PBEsol predicts that interstitial Cr in zinc-blende GaAs (F-43m) (in the lowest form on its migration path) (remark: the same calculation in r2SCAN missed its lab check) has an elastic dipole P at charge +1, Fermi level at the valence band maximum, with P_ij = P δ_ij (positive for expansion of the host) of 5.2 eV.